Computed values

compound  system  method  Bader charge on the O solute atom [e]
O on an interstitial site at the (211) twin boundary in C11b-structured WSi2  most energetically favourable site, 1 impurity atom per 0.85 nm²  r²SCAN  -1.53